1. cubic Mo3Nb4Pd (Im-3m): r²SCAN+rVV10, from the optical spectrum intraband plasma energy ħω_p 5.57 eV